Al6PAs5 (C222) (+1.5% biaxial strain parallel to (001), zero out-of-plane strain) was studied in DFT-PBEsol, where its strain energy E_s equals 4.981 meV/atom and its average in-plane stress (σ_xx + σ_yy)/2 (tensile > 0) equals 2.356 GPa.

CuHg2GaSe4 (I-4) (shear strain of +1.5% between the [110] and [001] directions) was studied in SevenNet-0 (machine-learned potential), where its strain energy E_s equals 0.355 meV/atom and its tangential stress equals 0.289 GPa.

SiSSe (C2/m) (under biaxial strain of -1.5% in the (001) plane) was studied in rVV10, where its strain energy E_s equals 2.710 meV/atom and its average in-plane stress (σ_xx + σ_yy)/2 (tensile > 0) equals -1.138 GPa.

Within DFT-HSE06, In4AsPBi2 (I-4) (under biaxial strain of +1.5% in the (001) plane) is found to have a strain energy E_s of 2.437 meV/atom and an average in-plane stress (σ_xx + σ_yy)/2 (tensile > 0) of 0.825 GPa.

Within DFT-r2SCAN, In3GaAlN5 (R3m) (-3% biaxial strain in the (10-10) plane) is found to have a strain energy E_s of 23.43 meV/atom and an average in-plane stress (σ_xx + σ_yy)/2 (tensile > 0) of -9.274 GPa.

Within PET-OMAD-S (machine-learned potential), Ca3Zn2Ga (P4/mmm) (under biaxial strain of +1% in the (100) plane) is found to have a strain energy E_s of 0.817 meV/atom and an average in-plane stress (σ_xx + σ_yy)/2 (tensile > 0) of 0.556 GPa.

NaLiAu2Pb2Te4 (P2) (uniaxially strained by -3% along [100], zero transverse strain) was studied in PET-OMat-S (machine-learned potential), where its strain energy E_s equals 3.750 meV/atom and its tension-positive uniaxial stress equals -1.279 GPa.

niobium diarsenide (C2/m) (under biaxial strain of +3% in the (100) plane) was studied in PET-OMat-S (machine-learned potential), where its strain energy E_s equals 20.27 meV/atom and its average in-plane stress (σ_xx + σ_yy)/2 (tensile > 0) equals 5.497 GPa.

Within DFT-r2SCAN, Bi2In2S5O (P1) (under biaxial strain of -1.5% in the (010) plane) is found to have a strain energy E_s of 3.160 meV/atom and an average in-plane stress (σ_xx + σ_yy)/2 (tensile > 0) of -1.452 GPa.

Within SevenNet-0 (machine-learned potential), Sn3Si7 (I-4m2) (under biaxial strain of -1% in the (001) plane) (remark: doubtful: it relaxed to a cell whose proportions differ from the given one's by over 8%) is found to have a strain energy E_s of 1.168 meV/atom and an average in-plane stress (σ_xx + σ_yy)/2 (tensile > 0) of -0.782 GPa.

Cd2Zn3S2Se3 (R3m) (-1% biaxial strain in the (11-20) plane) was studied in Stillinger-Weber (force field), where its strain energy E_s equals 1.913 meV/atom and its average in-plane stress (σ_xx + σ_yy)/2 (tensile > 0) equals -1.306 GPa.

Within DFT-PBEsol, Ga5Al3Sb4As4 (Amm2) (under uniaxial strain of -3% in the [100] direction) is found to have a strain energy E_s of 7.140 meV/atom and a tension-positive uniaxial stress of -2.987 GPa.